First-principles data

Calculations on the reaction (O)2Si(OEt)2* + H2O → (O)2Si(OH)(OEt)* + EtOH (co-reactant's ligand exchange; following O-H* + Si(OEt)4 → O-Si(OEt)3* + EtOH and then O-H* + O-Si(OEt)3* → (O)2Si(OEt)2* + EtOH; the grafted Si is bonded to two O of the surface) on amorphous SiO2 with 4.1 × 10¹⁴ OH groups/cm² (simulation cell of area 1.45 nm²) with r2SCAN+rVV10 (remark: one patch of a glass that a learned potential made) yield a length of the new Si-O bond in the product of 1.60 Å and a length of the new H-O bond in the product of 0.96 Å.

Calculations on interstitial-type O defect near the boundary of non-crystalline Al2O3 on non-crystalline SiO2 (site in a-Al2O3 at 5.5 Å from interface no. 2, bound to 1 O in the +2 state and to 2 Al in the -2 state) with TASK (remark: one site in one model; shallow levels aren't counted; includes a wider rearrangement of the stack; the defect moves or rebonds away from this site; its depth differs with its charge) yield a stable charge with the Fermi level at the VBM of amorphous Al2O3 of 1 e and a stable charge with the Fermi level at the CBM of amorphous Al2O3 of -2 e.